Calculated properties

In experiments on Te (P3121), the work function is 4.8 eV (photoelectric). t-Te (0001) (t$_{film}$ = 9.9 Å) was studied in PBE, where its workfunction equals 4.57 eV.

Within PBEsol, a (100)-oriented slab of Ti$_{2}$WSi$_{6}$ (approximately 8 Å in thickness, {001}-oriented in the parent tetragonal frame, aluminum in place of the outermost silicon) is found to have a workfunction of 3.40 eV.